Computed values

Ta₂Te₃ in C2/m, no. 12 by optB86b-vdW => magnetization M 0.00 μB/atom
CsBiCdTe₃ in Cmcm, no. 63 by r²SCAN+rVV10 => enthalpy of formation -0.69 eV/atom
Ce₂NBr in R-3m, no. 166 by r2SCAN => enthalpy of formation -1.64 eV/atom
Y₁₁Ni₄Zn₉ in Cmmm, no. 65 by r2SCAN => ρ_calc 5.96 g cm⁻³, E_hull (compound itself excluded from the hull) 15 meV atom⁻¹, cohesive energy (E_coh) 3.60 eV/atom, electronic DOS g(E_F) 0.69 per eV per atom
Gd₇LuGa₈O₂₄ (12-1) surface in Cm, no. 8 by r2SCAN => surface formation energy 1.41 J/m^2
Ti₂Cu (001) surface in I4/mmm, no. 139 by r2SCAN => r2SCAN-calculated adsorption energy E_ads for OH -2.37 eV
Cu₂GeTe₂Se in Cc, no. 9 by HSE06 => calculated energy band gap 0.19 eV
BiInO4 in Cmmm, interstitial P by r2SCAN => P binding energy (one added atom) 5.87 eV, partial atomic volume of a single added P atom 34.3 Å3, change in total magnetic moment of the cell on adding one P atom 0.00 Bohr magnetons
Y₂Rh₃Ge (20-25) surface in R-3m, no. 166 by r2SCAN => vacuum work function 3.58 eV
TmSbO₄ in P-1, no. 2 by HSE06 (remark: 4f levels left out) => calculated direct gap E_g^dir 4.40 eV
Mg₂Ir₅GeB₂ in P4/mbm, no. 127 by r2SCAN => enthalpy of formation -0.55 eV/atom
BaBAsO₅ (10-10) surface in P3₁21, no. 152 by G0W0@r²SCAN, with the vacuum from r²SCAN => G0W0 electron affinity of the most stable surface 1.91 eV, ionisation potential of the most stable crystal face from one-shot GW 9.15 eV